First-principles data

We ran DFT-r2SCAN on monoclinic C2FLuNa2O6 (C2/c) and found that its DOS effective mass md* of the conduction band is 5.0 m0, its effective density of states for electrons at T = 300 K is 2.8e+20 cm^-3, its energy separation to the next conduction band is 0.01 eV, its mh* (DOS) is 22 m0, its VB effective density of states at 300 K is 2.6e+21 cm^-3 and its energy offset between the first and second valence bands is 0.00 eV.
When orthorhombic CSbSc4Si (Cmcm) is calculated with DFT-r2SCAN, the bulk modulus B is 92 GPa.
When tetragonal BiLa2Pd4Sn3 (P-4m2) is calculated with DFT-r2SCAN, the Sn 5s electron count per atom (filled states) is 1.4, the occupied Sn 5s band centre relative to EF is -7.61 eV, the Sn 5p electron count per atom (filled states) is 2.8, the occupied Sn 5p band centre relative to EF is -2.76 eV, the Bi 6s electron count per atom (filled states) is 1.7 and the occupied Bi 6s band centre relative to EF is -11.37 eV.
When PrOI (P4/nmm) is calculated with r²SCAN+rVV10, the electron effective mass m* is 1.20 m0.